formula & method & remark & Δ$_r$H(298 K) [kJ mol⁻¹] \\
\hline
Sb(N(CH$_3$)$_2$)3 + CH$_3$ → Sb(CH$_3$NCH$_2$)(N(CH$_3$)$_2$)2 + CH$_4$ in the gas phase & r2SCAN-D4//ωB97X-D3(BJ) & - & -61.5 \\
protonolysis reaction SiF$_3$CH$_3$(g) + HF(g) → SiF$_4$(g) + CH$_4$(g) & CCSD(T)//ωB97X-D3(BJ) & - & -131.7 \\
protonolysis reaction WO$_2$Cl$_2$(g) + CH$_3$SH(g) → WO$_2$(CH$_3$S)Cl(g) + HCl(g) & r2SCAN-D4//ωB97X-D3(BJ) & the same calculation in ωB97M-V missed its lab check on transition metals' reaction enthalpies & 20.6 \\
protonolysis reaction AlF$_3$ + CH$_3$C(O)OH → Al(CH$_3$C(O)O)F$_2$ + HF in the gas phase & PW6B95-D3(BJ)//ωB97X-D3(BJ) & - & -52.4 \\